[r2SCAN+rVV10] amorphous TiO2 surface with an OH density of 4.1 nm⁻², reaction O-H* + Ti(NMe2)4 → O-Ti(NMe2)3* + HNMe2 (Ti(NMe2)4 = tetrakis(dimethylamido)titanium) at a full inhibitor layer of aniline (bound by aniline + OH* → C6H6N* + H2O; 2.7 per nm²), supercell area of 1.46 nm² (remark: one patch of a glass that a learned potential made): Bader charge of the reacting O atom at the transition state = -1.17 e, Bader charge of the reacting H atom at the transition state = 0.57 e, Bader charge of the reacting Ti atom at the transition state = 2.14 e, Bader charge of the reacting N atom at the transition state = -1.20 e
[r2SCAN+rVV10] amorphous Al2O3 surface with an OH density of 7.2 nm⁻², reaction O-H* + Ru(EtCp)2 → O-Ru(EtCp)* + EtCpH (Ru(EtCp)2 = bis(ethylcyclopentadienyl)ruthenium) at a full inhibitor layer of acetylacetone (enol) (bound by Hacac + OH* → C5H7O2* + H2O; 3.6 per nm²), less one molecule per cell,, supercell area of 1.11 nm² (remark: an unconfirmed saddle; one patch of a glass that a learned potential made; the slab has a lower form): Bader charge of the reacting O atom at the transition state = -1.37 e, Bader charge of the reacting H atom at the transition state = 0.15 e, Bader charge of the reacting Ru atom at the transition state = 0.79 e, Bader charge of the reacting C atom at the transition state = -0.08 e
[r2SCAN+rVV10] adsorbate-free amorphous HfO2, reaction Hf(NMe2)4 → Hf(NMe2)3* + NMe2* (Hf(NMe2)4 = tetrakis(dimethylamido)hafnium), supercell area of 1.19 nm² (remark: one patch of a glass that a learned potential made; other bonds change too): Bader charge of the reacting O atom at the transition state = -1.34 e, Bader charge of the reacting N atom at the transition state = -1.26 e
[r2SCAN+rVV10] amorphous Ta2O5 with 4.7 OH per nm², reaction O-H* + HfCl4 → O-HfCl3* + HCl at a full inhibitor layer of acetylacetone (enol) (bound by Hacac + OH* → C5H7O2* + H2O; 3.1 per nm²), 1.27 nm² cell (remark: one patch of a glass that a learned potential made; the slab has a lower form): Bader charge of the reacting O atom at the transition state = -1.25 e, Bader charge of the reacting H atom at the transition state = 0.45 e, Bader charge of the reacting Hf atom at the transition state = 2.57 e, Bader charge of the reacting Cl atom at the transition state = -0.53 e
[r2SCAN+rVV10] fluorinated monoclinic ZrO2(-111), with 18.0 F per nm², etch step HF(g) → F (on 1 Zr) + H (on 1 O) (HF splitting its H-F bond, starting over Zr and O), in-plane cell area of 1.33 nm² (remark: the surface is metastable, as it has a lower form; charges from the smooth valence density): Bader charge of the reacting O atom at the transition state = -1.36 e, Bader charge of the reacting Zr atom at the transition state = 2.81 e, Bader charge of the reacting F atom at the transition state = -0.67 e, Bader charge of the reacting H atom at the transition state = 0.71 e
[r2SCAN+rVV10] clean Mo(110), reaction MoOF4 → MoF4* + O* at a full inhibitor layer of butanethiol (bound by BuSH → C4H9S* + ½ H2; 5.9 per nm²), less one molecule per cell,, supercell area of 1.54 nm² (remark: the inhibitors move aside, over an unknown barrier): Bader charge of the reacting O atom at the transition state = -1.13 e
[r2SCAN+rVV10] bare W(110), reaction [C5H13O2Si]* + Mo(CO)6 → [C5H13O2Si]Mo(CO)5* + CO at a full inhibitor layer of trimethoxy(propyl)silane (bound by Si(nPr)(OMe)3 → SiC5H13O2* + CH2O* + ½ H2; 2.0 per nm²), 1.48 nm² cell (remark: an unconfirmed saddle): Bader charge of the reacting O atom at the transition state = -1.40 e, Bader charge of the reacting Mo atom at the transition state = 1.41 e, Bader charge of the reacting C atom at the transition state = 1.18 e
[r2SCAN+rVV10] methylated a-SiO2 (SiOCH model) with 2.8 Si-CH3 and 1.4 OH per nm², reaction CoCp(CO)2 → Co(C5H5)(CO)* + CO (CoCp(CO)2 = dicarbonyl(cyclopentadienyl)cobalt), supercell area of 1.45 nm² (remark: one patch of a glass that a learned potential made; the slab may have a lower form): Bader charge of the reacting O atom at the transition state = -1.45 e, Bader charge of the reacting Co atom at the transition state = 0.79 e, Bader charge of the reacting C atom at the transition state = 0.94 e
[r2SCAN+rVV10] OH-covered wurtzite ZnO(0001) with 5.6 bridging OH groups per nm², reaction O-H* + Zr(NMe2)4 → O-Zr(NMe2)3* + HNMe2 (first ligand exchange), surface supercell of 1.08 nm² (remark: other bonds change too; the polar slab has an unscreened field): Bader charge of the reacting O atom at the transition state = -1.30 e, Bader charge of the reacting H atom at the transition state = 0.56 e, Bader charge of the reacting Zr atom at the transition state = 2.54 e, Bader charge of the reacting N atom at the transition state = -1.22 e
[r2SCAN+rVV10] a-WO3 surface (4.1 OH nm⁻²) representing the native oxide of tungsten, reaction Ru(dmbd)(CO)3 → C9H9O3Ru* + H* (by C-H scission; Ru(dmbd)(CO)3 = tricarbonyl(2,3-dimethylbutadiene)ruthenium), supercell area of 1.46 nm² (remark: one patch of a glass that a learned potential made): Bader charge of the reacting O atom at the transition state = -1.18 e, Bader charge of the reacting W atom at the transition state = 2.85 e, Bader charge of the reacting C atom at the transition state = -0.64 e, Bader charge of the reacting H atom at the transition state = 0.42 e
[r2SCAN+rVV10] NH2/NH-terminated amorphous Si3N4 (4.3 NH2/nm², 4.3 NH/nm²), reaction [C5HF6O2]* + Mo(CO)6 → [C5HF6O2]Mo(CO)5* + CO at a full inhibitor layer of hexafluoroacetylacetone (enol) (bound by Hhfac + NH2* → C5HO2F6* + NH3; 1.7 per nm²), less one molecule per cell,, supercell area of 1.16 nm² (remark: one patch of a glass that a learned potential made; the slab has a lower form): Bader charge of the reacting O atom at the transition state = -1.19 e, Bader charge of the reacting Mo atom at the transition state = 1.44 e, Bader charge of the reacting C atom at the transition state = 1.17 e
[r2SCAN+rVV10] clean Ru(0001), reaction RuO4 → RuO3* + O* at a full inhibitor layer of butylphosphonic acid (bound by BuPO3H2 → PC4H10O3* + ½ H2; 5.7 per nm²), less one molecule per cell,, supercell area of 1.57 nm² (remark: other bonds change too; the reference layer relaxed to a lower form): Bader charge of the reacting O atom at the transition state = -0.90 e